Simulation summary

1. Ni2MoO6 (P-1): r2SCAN+U mean atomic volume 12 Å³ per atom
2. Fe2Rh3Si (P4/mmm): r2SCAN mean atomic volume 13 Å³ per atom
3. W2RuC (P-6m2): r2SCAN mean atomic volume 13 Å³ per atom
4. LiNO3 (P6122): r2SCAN mean atomic volume 17 Å³ per atom